Task: estimate the HSE06 hybrid DFT result for Y6C3SeS2 in C2/m.
Answer: energy of mixing from Y2CS and Y2CSe in the R-3m structure 5.098 meV/atom

Task: estimate the rev-vdW-DF2 result for Y6C3Se2S in C2/m (remark: doubtful: it includes the strain energy of another functional's geometry).
Answer: energy of mixing from Y2CS and Y2CSe in the R-3m structure 5.257 meV/atom